First-principles data

PET-MAD-S 1.6+D3(BJ) (machine-learned potential) run on trigonal MgGeN2 (P3m1, no. 156), [1-100], [0001] shear strain component = +2.25% finished: minimum optical phonon frequency ω_min at the Γ point (imaginary modes negative) = 168.5 cm-1
r2SCAN meta-GGA run on rhombohedral SnGeSeTe (R3m, no. 160) finished: calculated E_g^dir = 0.619 eV